First-principles data

Sn2AsS (space group R-3m) by MS-PBEl => density of states within about 0.2 eV of the Fermi level 0.493 states/eV per atom, mean Fermi velocity 7.010 10⁵ m/s
barium oxide (space group No. 136) by GW (G0W0@HSE06) => computed band gap 2.99 eV [expt.: BaO (Fm-3m): band gap = 3.9 eV]
Sr₂K₂AsPO₈ (space group No. 38), in the Sr₂Ag₂AsPO₈ lattice by HSE06 => computed band gap 6.13 eV
sulfur mononitride (space group No. 14) by rVV10 => volume 16.6 Å³ per atom
Zr₃CN (space group No. 148) by HSE06 => volume 14.8 Å³ per atom
KAlH₂ (space group No. 63) by TASK (remark: doubtful) => hole mass (harmonic mean over directions) 0.351 m_e
Ba₂MgAl₇ (space group No. 115) by HSE06 => energy of formation -0.27 eV per atom
HfZrInGa (space group No. 99) by SevenNet-l3i5 (machine-learned potential) (remark: doubtful: it relaxed to a cell whose proportions differ from the given one's by over 8%) => elastic constant C44 29.08 GPa, Poisson's ratio (Hill average) 0.398, longitudinal speed of sound in a polycrystal 3.604 km/s, transverse speed of sound in a polycrystal 1.487 km/s, elastic Debye temperature 183.9 K
Pb3Sn2SeTe4 (space group R-3m), +1.6% biaxial strain in the (11-20) plane, other dimensions held by r2SCAN => energy relative to the unstrained cell 5.337 meV/atom, mean in-plane stress, positive in tension 1.570 GPa
lithium hexafluoroplumbate (space group No. 162) by vdW-DF2 => elastic constant C33 98.81 GPa, elastic constant C44 43.45 GPa, Poisson's ratio (Hill average) 0.263, longitudinal speed of sound in a polycrystal 4.454 km/s, transverse speed of sound in a polycrystal 2.528 km/s, elastic Debye temperature 365.2 K
HfPt2Ge3 (space group Pm) by PET-OMat-S (machine-learned potential) (remark: doubtful: it relaxed to a cell whose proportions differ from the given one's by over 8%) => energy of formation -0.35 eV per atom
BaSrAu₄ (space group No. 71) by r2SCAN => volume 27.0 Å³ per atom